First-principles data

tetragonal Ge1 O4 Si1 (I-4) by GGA-PBEsol → volumetric mass density 2.962 g/cm3, average nearest-neighbor distance ⟨dNN⟩ 1.649 angstrom, cell parameter a 4.983 angstrom, c-axis lattice parameter 7.439 angstrom, average nearest-neighbor distance at the 4-coordinate Ge site 1.745 angstrom
rutile titanium dioxide, at 7.5 GPa by GGA-PBEsol → volumetric mass density 4.405 g/cm3, average nearest-neighbor distance ⟨dNN⟩ 1.931 angstrom, shortest distance between titanium and a neighbouring atom 1.931 angstrom; vs experiment: TiO2 (rutile, P42/mnm) at ambient pressure: density 4.23 g/cm³
BaSrF4 (P4/mmm) by GGA-PBE → volumetric mass density 4.473 g/cm3, average nearest-neighbor distance ⟨dNN⟩ 2.594 angstrom
hcp technetium (P6_3/mmc) by GGA-PBEsol → volumetric mass density 11.63 g/cm3, average nearest-neighbor distance ⟨dNN⟩ 2.686 angstrom, cell parameter a 2.723 angstrom, c-axis lattice parameter 4.357 angstrom, average nearest-neighbor distance at the 12-coordinate Tc site 2.704 angstrom; vs experiment: density 11.5 g/cm³ (hexagonal, 293.15 K), a = 2.735, c = 4.388 Å (hcp)
BeZrCTe (R3m) by rev-vdW-DF2 → volumetric mass density 5.954 g/cm3, average nearest-neighbor distance ⟨dNN⟩ 2.101 angstrom, cell parameter a 3.380 angstrom, c-axis lattice parameter 20.28 angstrom, avg. 1NN shell distance (Zr site) 2.022 angstrom
NiRhCl6 (C2) by PBE+D3(BJ) → volumetric mass density 3.659 g/cm3, average nearest-neighbor distance ⟨dNN⟩ 2.314 angstrom, cell parameter a 5.908 angstrom, b lattice parameter 10.27 angstrom, c-axis lattice parameter 5.911 angstrom, β (conventional cell) 108.7 °
rutile-type zinc fluoride by GGA-PBEsol → volumetric mass density 4.907 g/cm3, average nearest-neighbor distance ⟨dNN⟩ 2.028 angstrom, cell parameter a 4.721 angstrom, c-axis lattice parameter 3.138 angstrom, average nearest-neighbor distance at the 6-coordinate Zn site 2.039 angstrom; vs experiment: density 4.95 g/cm³ (298 K), a = 4.7, c = 3.13 Å (rutile)
orthorhombic Mo5 N8 W3 (Pmm2), Pmm2 order with 31% unlike pairs by r²SCAN → volumetric mass density 11.81 g/cm3, average nearest-neighbor distance ⟨dNN⟩ 2.148 angstrom, cell parameter a 2.845 angstrom, b lattice parameter 11.46 angstrom, c-axis lattice parameter 4.933 angstrom
RhCu (P-6m2) by GGA-PBEsol → volumetric mass density 10.87 g/cm3, average nearest-neighbor distance ⟨dNN⟩ 2.611 angstrom, cell parameter a 2.629 angstrom, c-axis lattice parameter 4.249 angstrom, average nearest-neighbor distance at the 12-coordinate Cu site 2.620 angstrom
cubic tin diselenide (Fd-3m) by GGA-PBE → volumetric mass density 5.434 g/cm3, average nearest-neighbor distance ⟨dNN⟩ 2.752 angstrom, cell parameter a 11.06 angstrom, average nearest-neighbor distance at the 3-coordinate Se site 2.752 angstrom; vs experiment: SnSe2 (trigonal, P-3m1): density 6.01 g/cm³
SnHfSSe3 (P3m1) by PBE+D3(BJ) → volumetric mass density 6.426 g/cm3, average nearest-neighbor distance ⟨dNN⟩ 2.650 angstrom, cell parameter a 3.742 angstrom, c-axis lattice parameter 12.07 angstrom, average nearest-neighbor distance at the 6-coordinate Hf site 2.620 angstrom
cubic Ge1 Ru1 (Pm-3m) by r²SCAN → volumetric mass density 10.57 g/cm3, average nearest-neighbor distance ⟨dNN⟩ 2.607 angstrom, cell parameter a 3.010 angstrom, average nearest-neighbor distance at the 8-coordinate Ge site 2.607 angstrom
Sr2ZrSnO6 (P4/mmm) by GGA-PBE → volumetric mass density 5.614 g/cm3, average nearest-neighbor distance ⟨dNN⟩ 2.231 angstrom, cell parameter a 4.156 angstrom, c-axis lattice parameter 8.243 angstrom, average nearest-neighbor distance at the 6-coordinate Sn site 2.065 angstrom
Zn4SiIBr3 (P-43m) by DFT-LDA → volumetric mass density 4.478 g/cm3, average nearest-neighbor distance ⟨dNN⟩ 2.631 angstrom, cell parameter a 6.243 angstrom, average nearest-neighbor distance at the 5-coordinate Zn site 2.754 angstrom
orthorhombic C1 Ge3 Pb1 Si3 (Pmm2) by GGA-PBEsol → volumetric mass density 5.544 g/cm3, average nearest-neighbor distance ⟨dNN⟩ 2.222 angstrom, cell parameter a 3.615 angstrom, b lattice parameter 7.997 angstrom, c-axis lattice parameter 5.401 angstrom, average nearest-neighbor distance at the 4-coordinate Pb site 2.713 angstrom
cubic lanthanum aluminate by GGA-PBE → volumetric mass density 6.438 g/cm3, average nearest-neighbor distance ⟨dNN⟩ 2.061 angstrom, cell parameter a 3.807 angstrom, average nearest-neighbor distance at the 12-coordinate La site 2.692 angstrom; vs experiment: a = 3.818 Å (ideal cubic perovskite); LaAlO3 (perovskite, R-3c): density 6.532 g/cm³ (from unit-cell volume)